Calculated properties

r²SCAN+rVV10 with HSE06 band edges run on zinc tin arsenide (100) [I-42d] grown on AlGaAs₂(001) [P-4m2] [zincblende (100)], fit 4 (remark: not checked against measurements) finished: valence band offset Ev(ZnSnAs₂) − Ev(AlGaAs₂) = 0.38 eV, conduction band offset Ec(ZnSnAs₂) − Ec(AlGaAs₂) = -0.73 eV
r²SCAN+rVV10 with dielectric-dependent hybrid r²SCAN band edges run on F-43m GaSb(110) on P-4m2 InGaAs2(100) [zincblende (110)] (remark: not checked against measurements) finished: valence band offset Ev(GaSb) − Ev(InGaAs₂) = 0.59 eV, conduction band offset Ec(GaSb) − Ec(InGaAs₂) = 0.57 eV
r²SCAN+rVV10 with HSE06 band edges run on lanthanum oxyorthosilicate (10-1) [P2₁/c] grown on barium oxide (100) [Fm-3m] finished: valence band offset Ev(La₂SiO₅) − Ev(BaO) = -1.37 eV, conduction band offset Ec(La₂SiO₅) − Ec(BaO) = 1.65 eV
r²SCAN+rVV10 with HSE06 band edges run on P42/nmc ZrO2(001) on I-43m Li3NbO4(100) finished: valence band offset Ev(ZrO₂) − Ev(Li₃NbO₄) = 0.73 eV, conduction band offset Ec(ZrO₂) − Ec(Li₃NbO₄) = 0.94 eV